Calculations on Si diffusion along the Cu(111)/β-Si₃N₄(0001) coincidence interface (coincidence-site match of 9:1 surface cells, θ = 0°, Si₃N₄ strain -0.3%, -0.3%) with DFT (r2SCAN) (remark: this method missed its lab check; an idealized interface) yield a migration barrier of the pair of substitutional Si and a vacancy on Cu sites (along [-101]) of 1.42 eV and a migration barrier of the pair of substitutional Si and a vacancy on Cu sites (along [1-21]) of 1.42 eV.